Simulation summary

vanadium dioxide(B)
functional: r²SCAN
volume expansion upon Li insertion: 2.5 %
average lithium insertion voltage: 2.22 V
average binding energy of interstitial Li: 2.22 eV
moles of Li atoms taken up per mole of host formula units: 0.25
ΔE vs. competing phases (Li-filled host): 38 meV atom⁻¹